Task: estimate the r2SCAN result for La3ScO6 (space group Cmc21) (at 300 K).
Answer: lattice thermal conductivity along the a axis 2.5 W/m·K, κ_L,b 2.1 W/m·K and lattice thermal conductivity along the c axis 3.6 W/m·K

Q: What does r2SCAN give for triclinic As2 Cu1 O8 Zn2 (space group P1̄) (at 600 kelvin)?
A: The lattice thermal conductivity κ_L is 2.9 W/m·K, the isotopically pure lattice thermal conductivity is 2.9 W/m·K, the κ_ph with boundary scattering for 100 nm grains is 2.4 W/m·K, the phonon thermal diffusivity is 0.93 mm²/s, the isochoric heat capacity per unit volume is 3.15 MJ/(m³ K) and the heat-capacity-weighted anharmonic phonon linewidth as a percentage of frequency is 4.5.